DFT results

crystal; case; theory; remark; density of states within about 0.2 eV of the Fermi level [states/eV per atom]
(001) fcc Cd surface; film 13.5 angstroms in thickness; PBE+SOC; doubtful; 0.389